Calculated properties

We ran r2SCAN on AgSc23Se24S24 (#1) and found that its formation energy is -1.6 eV per atom. When ordered Mg0.625Zn0.375O (#139) is calculated with r2SCAN, the formation energy is -2.4 eV per atom.